r2SCAN+rVV10 run on an α-In2Se3-type monolayer of In2Se3, at -4% biaxial strain, uniform polarization reversal at fixed lattice, starting with the fourfold metal below and sixfold above, s is the path length over all atoms (remark: not checked against measurements) finished: height of the middle anion above the metals' mean at s = 2.93 Å = 0.00 Å, height of the middle anion above the metals' mean at s = 3.38 Å = -0.07 Å, height of the middle anion above the metals' mean at s = 3.85 Å = -0.18 Å, height of the middle anion above the metals' mean at s = 4.29 Å = -0.27 Å, height of the middle anion above the metals' mean at s = 4.69 Å = -0.33 Å, height of the middle anion above the metals' mean at s = 5.08 Å = -0.37 Å